Relaxed structures from a DFT study of Re on Ir's site at the 1/2⟨110⟩ edge dislocation in Ir (Fm-3m)

They can include metastable forms and reference structures, such as a clean host or a free molecule. Learned potentials proposed many of the starting structures, and made any amorphous part.

The defect in the dipole's cell (Ir743Re), relaxed in PBEsol with the first 504 atoms held:
744
Lattice="42.242 0 0 0.0701 26.5451 2.3458 0 0 9.383" pbc="T T T"
Ir 19.674 1.133 0.743
Ir 2.668 1.22 0.73
Ir 16.853 1.278 0.72
Ir 5.489 1.352 0.706
Ir 8.315 1.439 0.677
Ir 11.181 1.449 0.669
Ir 14.026 1.4 0.69
Ir 28.224 7.383 0.734
Ir 30.926 7.353 0.733
Ir 33.63 7.372 0.733
Ir 36.332 7.435 0.734
Ir 25.526 7.457 0.736
Ir 39.026 7.532 0.736
Ir 22.84 7.565 0.741
Ir 41.702 7.654 0.747
Ir 33.708 0.748 0.805
Ir 36.507 0.834 0.788
Ir 39.303 0.955 0.769
Ir 42.103 1.085 0.75
Ir 20.177 7.7 0.76
Ir 2.107 7.796 0.775
Ir 17.555 7.863 0.803
Ir 4.707 7.96 0.83
Ir 7.276 8.044 0.896
Ir 9.841 8.022 0.949
Ir 12.414 8.031 0.931
Ir 14.977 8.009 0.867
Ir 6.8 3.602 1.431
Ir 9.733 3.622 1.377
Ir 12.665 3.618 1.392
Ir 26.747 3.003 1.547
Ir 23.969 3.109 1.533
Ir 37.836 3.08 1.538
Ir 21.181 3.238 1.515
Ir 40.616 3.198 1.523
Ir 1.162 3.329 1.503
Ir 18.383 3.382 1.49
Ir 3.962 3.468 1.474
Ir 15.565 3.534 1.456
Ir 34.949 9.616 1.505
Ir 37.622 9.698 1.511
Ir 40.283 9.813 1.522
Ir 0.686 9.95 1.541
Ir 40.096 16.521 1.542
Ir 29.52 2.937 1.554
Ir 32.292 2.931 1.555
Ir 35.063 2.984 1.55
Ir 18.97 10.005 1.554
Ir 3.313 10.1 1.57
Ir 5.931 10.223 1.606
Ir 13.737 10.248 1.623
Ir 16.351 10.158 1.589
Ir 8.541 10.271 1.633
Ir 11.137 10.272 1.638
Ir 0.492 16.664 1.564
Ir 3.149 16.787 1.577
Ir 5.818 16.881 1.584
Ir 8.494 16.936 1.588
Ir 11.169 16.945 1.59
Ir 13.844 16.908 1.586
Ir 8.284 5.759 2.011
Ir 11.192 5.761 1.983
Ir 14.15 5.728 2.069
Ir 17.116 5.632 2.23
Ir 5.264 5.703 2.182
Ir 30.916 5.138 2.314
Ir 25.435 5.249 2.306
Ir 28.178 5.171 2.312
Ir 33.652 5.159 2.313
Ir 36.393 5.227 2.308
Ir 39.138 5.327 2.3
Ir 22.684 5.359 2.296
Ir 41.892 5.447 2.288
Ir 19.923 5.49 2.277
Ir 2.424 5.579 2.26
Ir 36.253 11.873 2.282
Ir 38.904 11.98 2.296
Ir 41.544 12.115 2.315
Ir 1.937 12.261 2.339
Ir 38.68 18.671 2.3
Ir 41.312 18.822 2.337
Ir 40.864 25.39 2.347
Ir 1.424 25.523 2.329
Ir 4.221 25.648 2.309
Ir 18.241 25.573 2.321
Ir 7.017 25.749 2.291
Ir 15.44 25.696 2.301
Ir 9.823 25.798 2.282
Ir 12.638 25.779 2.285
Ir 17.726 12.317 2.352
Ir 4.569 12.395 2.368
Ir 15.094 12.433 2.383
Ir 7.204 12.476 2.398
Ir 9.835 12.503 2.415
Ir 12.462 12.49 2.409
Ir 1.739 18.95 2.353
Ir 4.428 19.056 2.357
Ir 7.128 19.131 2.358
Ir 15.235 19.091 2.356
Ir 9.832 19.166 2.358
Ir 12.534 19.152 2.358
Ir 38.052 25.254 2.368
Ir 6.901 1.404 3.036
Ir 12.611 1.437 3.022
Ir 9.741 1.451 3.015
Ir 35.109 0.785 3.143
Ir 37.904 0.892 3.124
Ir 40.702 1.019 3.105
Ir 21.08 1.062 3.099
Ir 1.263 1.153 3.086
Ir 18.266 1.205 3.077
Ir 4.078 1.289 3.065
Ir 15.44 1.345 3.052
Ir 26.874 7.415 3.08
Ir 29.575 7.362 3.079
Ir 32.278 7.357 3.079
Ir 34.981 7.399 3.079
Ir 24.181 7.507 3.083
Ir 37.68 7.48 3.08
Ir 21.505 7.63 3.094
Ir 40.367 7.59 3.086
Ir 0.788 7.722 3.104
Ir 18.86 7.777 3.123
Ir 3.413 7.877 3.145
Ir 37.529 14.145 3.074
Ir 40.161 14.284 3.102
Ir 0.554 14.429 3.126
Ir 3.196 14.561 3.144
Ir 16.465 14.604 3.149
Ir 0.226 21.094 3.146
Ir 2.979 21.211 3.135
Ir 5.723 21.307 3.128
Ir 13.938 21.339 3.125
Ir 8.463 21.368 3.123
Ir 11.2 21.38 3.123
Ir 16.264 7.949 3.179
Ir 5.994 8.019 3.209
Ir 13.695 8.034 3.247
Ir 5.849 14.661 3.157
Ir 8.505 14.715 3.168
Ir 11.159 14.723 3.171
Ir 13.813 14.687 3.163
Ir 39.701 20.963 3.17
Ir 8.557 8.041 3.273
Ir 11.129 8.018 3.297
Ir 8.262 3.624 3.741
Ir 11.193 3.619 3.722
Ir 19.783 3.308 3.849
Ir 2.56 3.398 3.836
Ir 5.374 3.54 3.803
Ir 16.979 3.456 3.82
Ir 14.134 3.597 3.773
Ir 33.611 9.59 3.849
Ir 30.906 2.926 3.9
Ir 28.134 2.964 3.897
Ir 33.677 2.951 3.899
Ir 36.449 3.028 3.89
Ir 25.36 3.052 3.886
Ir 39.225 3.137 3.877
Ir 22.576 3.172 3.871
Ir 42.009 3.262 3.859
Ir 36.286 9.652 3.853
Ir 38.954 9.752 3.861
Ir 20.285 9.927 3.886
Ir 41.608 9.879 3.876
Ir 2.001 10.024 3.9
Ir 17.659 10.085 3.916
Ir 4.623 10.17 3.934
Ir 38.783 16.446 3.872
Ir 41.413 16.594 3.9
Ir 1.818 16.728 3.917
Ir 4.482 16.838 3.927
Ir 7.156 16.914 3.933
Ir 9.832 16.946 3.935
Ir 12.507 16.933 3.934
Ir 15.18 16.873 3.929
Ir 40.962 23.214 3.93
Ir 1.507 23.342 3.911
Ir 4.286 23.459 3.897
Ir 7.058 23.548 3.886
Ir 15.374 23.501 3.892
Ir 9.83 23.593 3.882
Ir 12.601 23.575 3.884
Ir 15.043 10.213 3.953
Ir 7.238 10.257 3.968
Ir 9.84 10.274 3.984
Ir 12.435 10.265 3.979
Ir 38.165 23.075 3.957
Ir 9.744 5.763 4.33
Ir 6.777 5.737 4.43
Ir 12.648 5.752 4.35
Ir 15.676 5.691 4.517
Ir 24.061 5.301 4.647
Ir 37.765 5.274 4.65
Ir 21.305 5.423 4.634
Ir 40.514 5.385 4.641
Ir 1.031 5.513 4.623
Ir 3.833 5.646 4.58
Ir 18.526 5.561 4.604
Ir 37.58 11.921 4.634
Ir 5.619 25.703 4.646
Ir 14.04 25.745 4.637
Ir 8.418 25.781 4.63
Ir 11.232 25.798 4.628
Ir 29.547 5.148 4.66
Ir 32.284 5.142 4.66
Ir 26.807 5.205 4.655
Ir 35.022 5.188 4.657
Ir 40.225 12.045 4.651
Ir 0.62 12.187 4.672
Ir 3.253 12.332 4.699
Ir 5.886 12.443 4.729
Ir 16.41 12.382 4.713
Ir 13.778 12.468 4.744
Ir 39.99 18.75 4.668
Ir 0.401 18.888 4.692
Ir 3.081 19.006 4.701
Ir 5.777 19.098 4.703
Ir 13.885 19.127 4.703
Ir 8.48 19.154 4.704
Ir 11.183 19.165 4.704
Ir 36.641 25.188 4.726
Ir 39.46 25.323 4.703
Ir 42.266 25.457 4.684
Ir 2.823 25.587 4.665
Ir 16.84 25.638 4.656
Ir 8.52 12.495 4.755
Ir 11.148 12.501 4.761
Ir 19.675 1.132 5.434
Ir 42.103 1.085 5.442
Ir 2.668 1.22 5.422
Ir 16.853 1.279 5.411
Ir 5.489 1.353 5.398
Ir 8.315 1.439 5.369
Ir 11.181 1.449 5.36
Ir 14.027 1.4 5.381
Ir 28.224 7.383 5.425
Ir 30.926 7.353 5.424
Ir 33.63 7.372 5.425
Ir 36.332 7.435 5.425
Ir 25.526 7.457 5.427
Ir 39.026 7.532 5.428
Ir 22.84 7.565 5.433
Ir 41.702 7.653 5.439
Ir 38.845 14.211 5.434
Ir 33.708 0.748 5.496
Ir 36.507 0.834 5.479
Ir 39.303 0.955 5.46
Ir 20.177 7.7 5.451
Ir 2.107 7.796 5.467
Ir 17.555 7.863 5.494
Ir 4.706 7.96 5.521
Ir 41.478 14.357 5.46
Ir 1.874 14.498 5.481
Ir 4.521 14.617 5.497
Ir 7.177 14.694 5.509
Ir 9.832 14.725 5.517
Ir 12.485 14.711 5.514
Ir 15.139 14.652 5.502
Ir 38.296 20.897 5.538
Ir 41.089 21.03 5.501
Ir 1.604 21.155 5.486
Ir 4.352 21.263 5.477
Ir 7.094 21.343 5.471
Ir 15.309 21.3 5.474
Ir 9.832 21.38 5.468
Ir 12.568 21.366 5.469
Ir 7.276 8.044 5.588
Ir 9.841 8.022 5.641
Ir 12.414 8.031 5.622
Ir 14.977 8.009 5.559
Ir 15.564 3.534 6.148
Ir 6.8 3.602 6.122
Ir 9.733 3.622 6.068
Ir 12.665 3.618 6.084
Ir 29.52 2.937 6.245
Ir 32.292 2.931 6.246
Ir 26.747 3.003 6.238
Ir 35.063 2.984 6.241
Ir 23.969 3.109 6.225
Ir 37.836 3.08 6.229
Ir 21.181 3.238 6.207
Ir 40.616 3.198 6.214
Ir 1.162 3.329 6.194
Ir 18.384 3.381 6.181
Ir 3.962 3.468 6.166
Ir 34.949 9.616 6.197
Ir 37.622 9.698 6.203
Ir 40.283 9.813 6.213
Ir 0.686 9.95 6.232
Ir 18.97 10.005 6.245
Ir 40.096 16.521 6.234
Ir 2.897 23.403 6.249
Ir 16.763 23.449 6.244
Ir 5.673 23.508 6.236
Ir 13.988 23.544 6.232
Ir 8.444 23.577 6.229
Ir 11.215 23.592 6.228
Ir 3.313 10.1 6.262
Ir 5.931 10.223 6.298
Ir 13.737 10.248 6.314
Ir 16.351 10.158 6.28
Ir 8.541 10.271 6.324
Ir 11.137 10.272 6.33
Ir 0.492 16.664 6.256
Ir 3.149 16.787 6.269
Ir 5.818 16.881 6.276
Ir 8.494 16.936 6.28
Ir 11.169 16.945 6.281
Ir 13.844 16.908 6.277
Ir 39.565 23.145 6.288
Ir 0.115 23.28 6.266
Ir 8.284 5.759 6.702
Ir 11.192 5.761 6.675
Ir 14.15 5.728 6.76
Ir 17.116 5.632 6.922
Ir 5.264 5.703 6.873
Ir 30.916 5.138 7.006
Ir 25.435 5.249 6.998
Ir 28.178 5.17 7.004
Ir 33.652 5.159 7.005
Ir 36.393 5.227 7
Ir 39.138 5.327 6.992
Ir 22.684 5.359 6.987
Ir 41.892 5.447 6.98
Ir 19.923 5.49 6.968
Ir 2.424 5.579 6.952
Ir 36.253 11.873 6.973
Ir 38.904 11.98 6.988
Ir 41.544 12.115 7.006
Ir 1.936 12.261 7.031
Ir 17.726 12.317 7.043
Ir 38.68 18.671 6.992
Ir 41.312 18.822 7.029
Ir 1.739 18.95 7.044
Ir 4.428 19.056 7.048
Ir 7.128 19.131 7.049
Ir 15.235 19.091 7.048
Ir 9.832 19.166 7.05
Ir 12.534 19.152 7.049
Ir 40.864 25.39 7.039
Ir 1.424 25.523 7.02
Ir 4.221 25.648 7.001
Ir 18.241 25.573 7.013
Ir 7.017 25.749 6.983
Ir 15.441 25.696 6.992
Ir 9.823 25.798 6.973
Ir 12.638 25.779 6.977
Ir 4.569 12.395 7.059
Ir 15.094 12.433 7.075
Ir 7.204 12.476 7.089
Ir 9.835 12.503 7.106
Ir 12.462 12.49 7.101
Ir 38.052 25.254 7.06
Ir 15.44 1.345 7.743
Ir 6.901 1.405 7.728
Ir 12.611 1.437 7.714
Ir 9.741 1.451 7.706
Ir 35.109 0.785 7.834
Ir 37.904 0.892 7.816
Ir 40.702 1.019 7.797
Ir 21.08 1.062 7.791
Ir 1.264 1.153 7.778
Ir 18.266 1.205 7.769
Ir 4.078 1.289 7.756
Ir 26.874 7.415 7.772
Ir 29.575 7.362 7.77
Ir 32.278 7.357 7.77
Ir 34.981 7.399 7.771
Ir 24.181 7.507 7.775
Ir 37.68 7.48 7.772
Ir 21.505 7.63 7.786
Ir 40.367 7.59 7.777
Ir 0.788 7.722 7.796
Ir 18.86 7.777 7.815
Ir 3.413 7.877 7.837
Ir 37.529 14.145 7.766
Ir 40.161 14.284 7.794
Ir 0.554 14.429 7.817
Ir 3.196 14.561 7.835
Ir 16.465 14.604 7.841
Ir 5.849 14.661 7.849
Ir 0.226 21.094 7.838
Ir 2.979 21.211 7.827
Ir 5.723 21.307 7.819
Ir 13.938 21.339 7.817
Ir 8.463 21.368 7.815
Ir 11.2 21.38 7.814
Ir 16.264 7.949 7.87
Ir 5.994 8.019 7.9
Ir 13.695 8.034 7.938
Ir 8.505 14.715 7.86
Ir 11.159 14.723 7.863
Ir 13.813 14.687 7.855
Ir 39.701 20.963 7.862
Ir 8.558 8.041 7.964
Ir 11.129 8.018 7.988
Ir 8.262 3.625 8.433
Ir 11.194 3.619 8.413
Ir 19.783 3.308 8.541
Ir 2.56 3.398 8.527
Ir 5.374 3.54 8.494
Ir 16.979 3.456 8.511
Ir 14.134 3.597 8.465
Ir 33.611 9.59 8.54
Ir 36.286 9.652 8.545
Ir 30.906 2.926 8.592
Ir 28.134 2.964 8.589
Ir 33.677 2.951 8.591
Ir 36.449 3.028 8.582
Ir 25.359 3.052 8.578
Ir 39.225 3.137 8.568
Ir 22.576 3.172 8.562
Ir 42.009 3.262 8.551
Ir 38.954 9.752 8.553
Ir 20.285 9.927 8.577
Ir 41.608 9.879 8.567
Ir 2.001 10.024 8.591
Ir 17.659 10.085 8.608
Ir 4.623 10.17 8.625
Ir 15.043 10.213 8.644
Ir 38.783 16.446 8.564
Ir 41.413 16.594 8.592
Ir 1.818 16.728 8.609
Ir 4.482 16.838 8.619
Ir 7.156 16.914 8.624
Ir 9.832 16.946 8.627
Ir 12.507 16.933 8.625
Ir 15.18 16.873 8.62
Ir 38.165 23.075 8.649
Ir 40.962 23.214 8.622
Ir 1.507 23.342 8.603
Ir 4.286 23.459 8.588
Ir 7.058 23.548 8.577
Ir 15.374 23.501 8.583
Ir 9.83 23.593 8.574
Ir 12.601 23.575 8.575
Ir 7.238 10.257 8.659
Ir 9.84 10.274 8.675
Ir 12.435 10.265 8.671
Ir 9.744 5.764 9.022
Ir 12.648 5.752 9.041
Ir 6.776 5.737 9.122
Ir 15.676 5.691 9.209
Ir 26.807 5.205 9.347
Ir 35.022 5.188 9.348
Ir 24.061 5.301 9.339
Ir 37.765 5.274 9.342
Ir 21.305 5.423 9.326
Ir 40.515 5.385 9.332
Ir 1.031 5.513 9.315
Ir 3.833 5.646 9.271
Ir 18.526 5.561 9.295
Ir 37.58 11.921 9.326
Ir 40.225 12.045 9.342
Ir 16.84 25.638 9.348
Ir 5.619 25.703 9.337
Ir 14.04 25.745 9.329
Ir 8.418 25.781 9.322
Ir 11.232 25.798 9.319
Ir 29.547 5.148 9.351
Ir 32.284 5.142 9.352
Ir 0.62 12.187 9.363
Ir 3.253 12.332 9.39
Ir 5.886 12.443 9.421
Ir 16.41 12.382 9.404
Ir 8.52 12.495 9.446
Ir 13.777 12.468 9.436
Ir 39.99 18.75 9.36
Ir 0.401 18.888 9.384
Ir 3.081 19.006 9.393
Ir 5.777 19.098 9.395
Ir 13.885 19.127 9.395
Ir 8.48 19.154 9.395
Ir 11.183 19.165 9.395
Ir 36.641 25.188 9.417
Ir 39.46 25.323 9.395
Ir 42.266 25.457 9.375
Ir 2.823 25.587 9.356
Ir 11.148 12.501 9.452
Ir 38.845 14.211 10.126
Ir 41.478 14.357 10.152
Ir 1.874 14.498 10.172
Ir 4.521 14.617 10.188
Ir 7.177 14.694 10.201
Ir 9.832 14.725 10.209
Ir 12.485 14.711 10.206
Ir 15.139 14.652 10.194
Ir 38.296 20.897 10.23
Ir 41.089 21.03 10.192
Ir 1.604 21.155 10.178
Ir 4.352 21.263 10.168
Ir 7.094 21.343 10.162
Ir 15.309 21.3 10.166
Ir 9.832 21.38 10.16
Ir 12.568 21.366 10.161
Ir 2.897 23.403 10.941
Ir 16.763 23.449 10.936
Ir 5.673 23.508 10.928
Ir 13.988 23.544 10.924
Ir 8.444 23.577 10.92
Ir 11.215 23.592 10.92
Ir 39.565 23.145 10.979
Ir 0.115 23.28 10.957
Ir 30.899 0.722 0.811
Ir 28.086 0.761 0.805
Ir 25.286 0.86 0.785
Ir 22.486 0.989 0.763
Ir 32.251 16.25 1.45
Ir 26.924 9.634 1.506
Ir 29.598 9.581 1.502
Ir 32.273 9.576 1.501
Ir 24.257 9.726 1.514
Ir 21.604 9.854 1.529
Ir 27.053 16.324 1.454
Ir 29.658 16.255 1.455
Ir 34.857 16.273 1.472
Ir 24.43 16.402 1.516
Ir 37.473 16.372 1.509
Ir 21.811 16.567 1.543
Ir 19.172 16.71 1.566
Ir 16.513 16.827 1.579
Ir 30.958 18.506 2.134
Ir 25.819 18.545 2.234
Ir 28.385 18.492 2.16
Ir 33.53 18.476 2.171
Ir 36.095 18.517 2.24
Ir 28.289 11.823 2.271
Ir 30.942 11.796 2.264
Ir 33.596 11.811 2.27
Ir 25.635 11.898 2.283
Ir 22.989 12.017 2.3
Ir 20.355 12.163 2.322
Ir 23.232 18.712 2.304
Ir 20.594 18.866 2.339
Ir 21.048 25.434 2.342
Ir 17.924 18.993 2.352
Ir 29.53 25.082 2.421
Ir 32.4 25.074 2.422
Ir 35.23 25.132 2.396
Ir 26.694 25.152 2.392
Ir 23.868 25.286 2.364
Ir 29.633 14.029 3.023
Ir 32.261 14.02 3.021
Ir 34.894 14.054 3.043
Ir 26.686 0.805 3.141
Ir 23.886 0.923 3.12
Ir 27.003 14.062 3.054
Ir 24.372 14.18 3.077
Ir 21.741 14.328 3.107
Ir 19.108 14.479 3.131
Ir 19.435 21.14 3.144
Ir 16.682 21.254 3.132
Ir 29.49 0.734 3.155
Ir 32.306 0.727 3.156
Ir 36.878 20.834 3.234
Ir 25.023 20.859 3.226
Ir 22.205 21.004 3.17
Ir 28.04 20.783 3.408
Ir 33.87 20.767 3.409
Ir 30.956 20.758 3.458
Ir 28.261 9.601 3.849
Ir 30.935 9.573 3.846
Ir 25.744 16.342 3.836
Ir 28.353 16.269 3.804
Ir 30.953 16.251 3.795
Ir 33.552 16.253 3.806
Ir 36.164 16.313 3.836
Ir 25.589 9.675 3.855
Ir 22.928 9.786 3.866
Ir 23.125 16.487 3.875
Ir 20.494 16.64 3.903
Ir 17.844 16.772 3.919
Ir 20.945 23.257 3.926
Ir 18.155 23.39 3.906
Ir 35.337 22.936 3.996
Ir 26.571 22.957 3.989
Ir 23.746 23.111 3.954
Ir 29.499 22.907 4.057
Ir 32.416 22.899 4.059
Ir 29.678 18.501 4.486
Ir 32.247 18.493 4.49
Ir 29.616 11.804 4.612
Ir 32.269 11.797 4.611
Ir 34.925 11.836 4.621
Ir 26.962 11.852 4.625
Ir 24.311 11.951 4.637
Ir 27.104 18.5 4.552
Ir 34.811 18.481 4.55
Ir 24.521 18.623 4.627
Ir 37.383 18.587 4.617
Ir 21.67 12.087 4.656
Ir 19.04 12.241 4.682
Ir 21.916 18.793 4.671
Ir 19.261 18.933 4.693
Ir 16.58 19.047 4.7
Ir 25.281 25.215 4.724
Ir 22.455 25.362 4.699
Ir 19.644 25.504 4.677
Ir 28.106 25.105 4.754
Ir 30.963 25.074 4.772
Ir 33.818 25.091 4.757
Ir 28.319 14.045 5.38
Ir 30.948 14.019 5.365
Ir 33.577 14.031 5.376
Ir 25.685 14.119 5.41
Ir 36.212 14.091 5.404
Ir 23.055 14.25 5.438
Ir 30.898 0.722 5.502
Ir 28.086 0.762 5.495
Ir 25.286 0.86 5.476
Ir 22.485 0.991 5.455
Ir 20.425 14.405 5.466
Ir 17.788 14.546 5.487
Ir 23.608 20.934 5.537
Ir 20.814 21.074 5.499
Ir 18.057 21.2 5.483
Ir 26.503 20.813 5.653
Ir 35.39 20.793 5.666
Ir 29.495 20.761 5.794
Ir 32.399 20.757 5.794
Ir 32.25 16.248 6.144
Ir 29.656 16.251 6.145
Ir 26.924 9.635 6.196
Ir 29.598 9.581 6.193
Ir 32.272 9.578 6.194
Ir 24.258 9.725 6.206
Ir 21.605 9.857 6.221
Ir 27.05 16.291 6.157
Ir 34.856 16.272 6.164
Ir 24.433 16.402 6.205
Ir 37.473 16.372 6.2
Ir 21.812 16.565 6.237
Ir 19.171 16.71 6.258
Ir 16.513 16.827 6.27
Ir 25.158 23.032 6.319
Ir 36.757 23.004 6.319
Ir 22.344 23.185 6.285
Ir 19.549 23.326 6.261
Ir 28.016 22.918 6.366
Ir 30.952 22.902 6.41
Ir 33.889 22.9 6.377
Ir 30.955 18.503 6.823
Ir 25.824 18.539 6.943
Ir 28.383 18.475 6.872
Ir 33.528 18.476 6.862
Ir 36.094 18.518 6.93
Ir 28.288 11.824 6.964
Ir 30.942 11.795 6.956
Ir 33.597 11.811 6.961
Ir 25.636 11.898 6.976
Ir 22.988 12.013 6.991
Ir 20.354 12.163 7.014
Ir 23.233 18.713 6.995
Ir 20.595 18.866 7.029
Ir 17.924 18.993 7.043
Ir 21.049 25.434 7.033
Ir 29.526 25.08 7.111
Ir 32.397 25.072 7.112
Ir 35.23 25.132 7.087
Ir 26.693 25.151 7.086
Ir 23.867 25.287 7.056
Ir 29.639 14.015 7.713
Ir 32.262 14.021 7.714
Ir 27.003 14.083 7.74
Ir 34.894 14.054 7.734
Ir 29.49 0.734 7.847
Ir 32.306 0.727 7.846
Ir 26.686 0.805 7.832
Ir 23.887 0.923 7.811
Ir 24.363 14.16 7.765
Ir 21.74 14.329 7.799
Ir 19.107 14.478 7.823
Ir 19.435 21.139 7.835
Ir 16.682 21.254 7.824
Ir 36.881 20.834 7.924
Ir 25.027 20.864 7.921
Ir 22.203 21.004 7.859
Ir 28.053 20.76 8.103
Ir 30.957 20.76 8.146
Ir 33.867 20.767 8.101
Ir 28.261 9.602 8.541
Ir 30.935 9.573 8.538
Ir 25.59 9.676 8.547
Ir 28.349 16.286 8.503
Ir 30.95 16.25 8.485
Ir 33.551 16.252 8.497
Ir 36.164 16.313 8.527
Ir 25.75 16.363 8.533
Ir 22.929 9.786 8.559
Ir 23.125 16.483 8.565
Ir 20.493 16.639 8.594
Ir 17.844 16.772 8.611
Ir 23.748 23.108 8.646
Ir 20.945 23.258 8.618
Ir 18.155 23.39 8.598
Ir 29.494 22.909 8.749
Ir 32.416 22.901 8.748
Ir 35.338 22.935 8.687
Ir 26.585 22.952 8.688
Re 27.09 18.503 9.242
Ir 29.657 18.512 9.18
Ir 32.25 18.493 9.183
Ir 34.808 18.481 9.24
Ir 29.615 11.805 9.304
Ir 32.269 11.798 9.303
Ir 34.925 11.836 9.313
Ir 26.962 11.86 9.315
Ir 24.312 11.952 9.331
Ir 21.671 12.088 9.347
Ir 24.537 18.619 9.316
Ir 37.38 18.587 9.309
Ir 19.04 12.241 9.374
Ir 21.909 18.794 9.363
Ir 19.263 18.933 9.384
Ir 16.584 19.047 9.392
Ir 28.108 25.106 9.447
Ir 33.819 25.091 9.448
Ir 25.282 25.212 9.413
Ir 22.457 25.361 9.39
Ir 19.644 25.504 9.368
Ir 30.965 25.075 9.464
Ir 28.318 14.049 10.071
Ir 30.946 14.022 10.056
Ir 33.577 14.031 10.067
Ir 25.688 14.125 10.099
Ir 36.211 14.091 10.095
Ir 23.057 14.251 10.129
Ir 20.426 14.405 10.157
Ir 17.788 14.546 10.178
Ir 23.601 20.932 10.226
Ir 20.816 21.075 10.191
Ir 18.058 21.2 10.175
Ir 26.539 20.8 10.366
Ir 35.395 20.793 10.355
Ir 29.515 20.773 10.487
Ir 32.4 20.757 10.485
Ir 25.146 23.037 11.006
Ir 36.758 23.004 11.011
Ir 22.344 23.185 10.976
Ir 19.548 23.326 10.953
Ir 28.028 22.917 11.065
Ir 30.961 22.907 11.102
Ir 33.889 22.899 11.067
